Simulation summary

CoBa3N2O (space group No. 123); DFT (PBEsol); transverse speed of sound in a polycrystal: 2.222 km/s; elastic Debye temperature: 270.4 K